Simulation summary

With r2SCAN, we obtain for tetragonal Cl1 N1 U1 [No. 129] a largest atomic spin magnetic moment of 1.979 Bohr magnetons.
Calculations on orthorhombic Fe1 Ge2 Nb1 [No. 59] (spins parallel) with WC yield a largest atomic spin magnetic moment of 2.511 Bohr magnetons.
Calculations on trigonal Ac1 Fe1 I1 O6 [No. 149] with HSE12 yield a largest atomic spin magnetic moment of 4.180 Bohr magnetons.
With WC, we obtain for BaLa2FeS5 [I4/mcm] (spins alternating (101) planes) a largest atomic spin magnetic moment of 2.997 Bohr magnetons.
Calculations on rhombohedral Br6 Ca2 Mn1 [No. 148] with Hartree-Fock yield a largest atomic spin magnetic moment of 4.742 Bohr magnetons.
With vdW-DF-C09, we obtain for trigonal Cl6 Ga1 In1 Mn1 [No. 149] (spins alternating (10-11) planes) a largest atomic spin magnetic moment of 4.437 Bohr magnetons.
Calculations on tetragonal Co1 Mn1 Se2 [No. 115] with HSE06 (remark: doubtful) yield a largest atomic spin magnetic moment of 4.093 Bohr magnetons.
With MN15-L, we obtain for tetragonal Cr1 In1 Pt2 [No. 123] a largest atomic spin magnetic moment of 4.013 Bohr magnetons.
Calculations on trigonal ordered La3MnIn0.5Ga0.5S7 [No. 143] (spins ferromagnetic) with r²SCAN+rVV10 yield a largest atomic spin magnetic moment of 4.404 Bohr magnetons.
Calculations on Cs2LiCrH6 [P-3m1] with PBEsol+SOC yield a largest atomic spin magnetic moment of 2.856 Bohr magnetons and a maximum absolute site-resolved orbital moment m_orb of 0.023 Bohr magnetons.
Calculations on tetragonal Bi2 Cl1 Ho1 O4 [No. 123] with LDA+U yield a largest atomic spin magnetic moment of 3.928 Bohr magnetons.
Calculations on trigonal O2 Pu2 Se1 [No. 164] with HSE12s yield a largest atomic spin magnetic moment of 4.363 Bohr magnetons.
Calculations on monoclinic H1 O2 Sm1 [No. 11] with PBEsol yield a largest atomic spin magnetic moment of 4.947 Bohr magnetons.
With r2SCAN, we obtain for orthorhombic Co1 Mg3 O4 [No. 65] a largest atomic spin magnetic moment of 2.608 Bohr magnetons.
Calculations on triclinic Au1 Br3 F1 Fe1 [No. 1] with r²SCANh yield a largest atomic spin magnetic moment of 3.981 Bohr magnetons.
With optB88-vdW, we obtain for tetragonal Cu1 F6 Ti1 [No. 87] a largest atomic spin magnetic moment of 0.738 Bohr magnetons.